Calculated properties

crystal; symmetry; case; functional; remark; result
BHN(CH3)2 adsorbed on Mo(110); -; -; rev-vdW-DF2; this method missed its lab check; reaction energy of formation from gaseous BH₃, NH₃, CH₄ and H₂ -1.57 eV
tetragonal P4mm PbTiO₃(001) ferroelectric capacitor with Al(001) electrodes under short-circuit boundary conditions; -; 17 cation planes thick, ending in PbO, fcc Al strained to fit the film, abrupt single-domain model; PBEsol with a finer k-mesh on r2SCAN+rVV10 geometries; "the same calculation in HSE06 missed its lab check; sensitive to the k-mesh; a band edge is near the Fermi level in r2SCAN+rVV10, so carriers may spill into the film"; "electron barrier Φe at the interface with negative bound polarization charge 0.47 eV; electron Schottky barrier height with polarization pointing toward the interface 0.16 eV; depth of the valence-band maximum below the electrode Fermi level (P away from the interface) 1.22 eV; hole injection barrier at the electrode to which the polarization points 1.53 eV"
FeB-type HfSi(010) with a flat, clean surface; -; primitive surface cell; LAK + Boltzmann transport; the same calculation in r2SCAN missed its lab check on pure metals; "surface diffuseness 1 − p (0 = fully specular) 0.349; excess resistivity × film thickness per surface, thick-film limit, mean over current directions 23.66 μΩ cm nm; Δρ·d per surface, thick-film limit, I ∥ [001] 27.63 μΩ cm nm; Δρ·d per surface, thick-film limit, I ∥ [100] 19.46 μΩ cm nm; unrelaxed 1 − p, with p the Fuchs specularity parameter (0 for specular reflection) 0.361; excess resistivity × film thickness per surface, thick-film limit, assuming completely diffuse surface scattering 67.74 μΩ cm nm"
amorphous InGaZnO4 (cooled at 270 K/ps); -; Zn atom (bonded to 4 O at 1.87 to 2.12 Å), defect-free, quenched sample 5; r²SCAN; "such values missed their lab check; a learned potential made the glass"; "C_Q(⁶⁷Zn) 30.7 MHz; quadrupole asymmetry parameter η 0.73"
NH₂/NH-terminated β-Si₃N₄(0001) (6.0 NH₂/nm², 6.0 NH/nm²); -; "etch step (*N)2(*NH)Ge(NH2) + HF(g) → (*N)2(*NH)GeF + NH3(g) (HF replacing NH2; Ge in place of the reacting Si atom), periodic slab with a lateral area of 1.50 nm²"; r2SCAN+rVV10; the saddle covers only a later part of the step; "ΔZPE‡ (relative to the adsorbed state) 0.06 eV; ZPE(TS) − ZPE(separated reactants) 0.13 eV"
amorphous Al₂O₃ on the (2̄01) surface of β-Ga₂O₃; -; "O atom (bonded to 3 Ga at 1.83 to 1.95 Å; 2.9 Å from the defect's centre; 3.5 Å into the β-Ga2O3 from the interface) at an O vacancy with added H (charge +1; 1.0 Å into the β-Ga2O3 from the interface) in a stack"; PBEsol ΔSCF on HSE06 geometries; "atoms' shifts narrowly missed their lab check; one small model of the interface; the glass has partly ordered"; "O 1s BE shift vs. the same atom without the defect 0.35 eV; initial-state term of ΔEB(O 1s) relative to the same atom in the defect-free model 0.36 eV; final-state contribution to the O 1s core-level shift relative to the same atom without the defect -0.01 eV"
amorphous 1:2:1 indium-gallium-zinc oxide; -; "Ga atom (bonded to 5 O; 3.79 Å from the defect) at an O vacancy (charge 0; the missing O was bonded to 1 In, 2 Ga and 1 Zn; nearest metals In at 1.4 Å, Ga at 1.8 Å, Zn at 2.5 Å, Ga at 2.5 Å and Ga at 3.5 Å)"; r²SCAN; "not checked against measurements; a learned potential made the glass; with the core hole its sign may differ"; "initial-state gallium 1s core-electron binding energy minus its mean value in the film without defects 0.02 eV; initial-state Ga 1s core-level shift (CLS) from the same atom's binding energy in the pristine structure 0.05 eV"
amorphous 1:1:2 indium-gallium-zinc oxide; -; "Ga atom (bonded to 4 O; 3.87 Å from the defect) at an O vacancy (charge +2; the missing O was bonded to 1 In, 1 Ga and 2 Zn; nearest metals Zn at 2.4 Å, In at 2.5 Å, Zn at 2.7 Å, Zn at 2.9 Å and Ga at 3.0 Å)"; HSE06 on r2SCAN geometries; "such values missed their lab check; a learned potential made the glass; includes a lasting rearrangement of the glass; the sign means little, as η is near 1"; ⁷¹Ga quadrupole coupling constant (C_Q) 15.2 MHz
the fcc Ir(111) / C40 TaSi2(0001) junction; -; listed from the bottom up, matched at 3:1 surface cells, strained by up to 0.7%, close-packed rows parallel; r2SCAN + Landauer transport; "this method missed its lab check on sharp joins of pure metals; an idealized interface"; "Sharvin-corrected specific resistance 2.36 fΩ m²; electron reflection coefficient R (mean), bottom Ir side incidence 86.9 %; mean R for electrons entering the interface from the upper TaSi₂ 29.2 %; G/A (Landauer) 0.2461 ×10¹⁵ S/m²"
Ir_3 on W(110)-(2×1)-O (0.5 ML, threefold hollow sites); -; energetically lowest form found, including reactive binding to the surface; r2SCAN+rVV10; "may include a change of the surface itself; it reacts with the surface, and a lower structure may well be missing"; "min. d(Ir–Ir), intracluster 2.68 Å; shortest bond length to surface W 2.41 Å; net Bader charge of the cluster -2.06 e; net spin magnetization of the cluster by Hirshfeld partitioning 0.0 μ_B; adhesion energy relative to the free cluster frozen in its supported geometry (positive = bound) 15.20 eV"
surface reaction Al(CH₃)I₂_ads → Al(CH₃)I_ads + I_ads on single-crystal Cu(111); -; -; harmonic transition-state theory on RPBE//rev-vdW-DF2; a bond is so stretched that an adsorbate may be little more than its pieces; log10(k_rev/s⁻¹) at 300 °C, per site at unit coverages 11.6
tetragonal LaCoGe₃; I4mm; DFT-r2SCAN optimised crystal structure; PBEsol + Boltzmann transport with a constant mean free path; the same calculation in r2SCAN missed its lab check; "295 K Hall concentration (unsigned, from the mean Hall coefficient) 4.79 ×10²² cm⁻³; carrier Hall mobility normalised to a mean free path of 1 nm at 295 K 0.635 cm²/Vs"
wurtzite GaN; P6₃mc; Rh at the Ga position (Rh(Ga)), total magnetic moment 2 μB for q = 0 and 3 μB for q = -1; r²SCAN; such energies were too low in their lab check; "vertical luminescence energy for conduction-band electron capture, initial defect charge 0 0.14 eV; vertical optical ionization energy, electron to the conduction band, initial charge state -1 1.27 eV; Eem for hole capture at q = -1 (vertical, if radiative) 1.09 eV; vertical valence-band-to-defect transition energy, initial charge 0 2.22 eV"
amorphous 10:1:1 indium-gallium-zinc oxide; -; "O atom (bonded to 2 In, 1 Ga and 1 Zn; 2.59 Å from the defect) at interstitial H (charge -1; as H on metal; nearest metals In at 1.9 Å, In at 2.0 Å, Ga at 2.8 Å, Ga at 3.0 Å and In at 3.1 Å)"; r²SCAN; "such values missed their lab check; a learned potential made the glass; usually not the lowest form at this charge"; "nuclear quadrupole coupling constant C_Q of ¹⁷O 3.38 MHz; quadrupole asymmetry parameter η 0.69"
HfO₂ (amorphous, 6.7 surface OH per nm²); -; "surface Hf atom (bonded to 6 O, and to O of the adsorbate; 3.1 Å below the adsorbate-free surface's top heavy atom) beside intact adsorbed MoO2Cl2, θ = 0.84 nm⁻²"; PBEsol ΔSCF on r2SCAN+rVV10 geometries; "its lab check passed, but had no case like this; one small patch, and a learned potential made the glass; its calibration, in a metal, may not carry over; less sure for a transition metal in a compound"; EB(Hf 4f7/2) (adsorbate-free surface E_vac = 0, calibrated to one experimental line) 20.71 eV
diamond cubic Si; Fd-3m; N on Si's site next to a vacancy of Si, net spin 1 μB at charge 0 and 0 μB at charge -1; DD-r2SCAN; "the spin is unsure; a lower electronic state was found; such values missed their lab check"; "E(q = 0, Req of q = -1) − E(q = 0, Req of q = 0) 0.28 eV; Huang–Rhys factor in charge state 0, starting from the geometry of charge state -1 17; 1D effective phonon energy ħΩ, charge 0, 0/-1 CCD 16 meV; E(q = -1, Req of q = 0) − E(q = -1, Req of q = -1) 0.27 eV; Huang–Rhys factor in charge state -1, starting from the geometry of charge state 0 17; 1D effective phonon energy ħΩ, charge -1, 0/-1 CCD 15 meV"